DFT results

Task: estimate the r2SCAN+rVV10 result for the Cs$_{2}$Rb$_{2}$PdTe$_{2}$Cl$_{2}$ (041) surface (Cmcm, #63).
Answer: E$_{vac}$ − E$_{VBM}$ 3.17 eV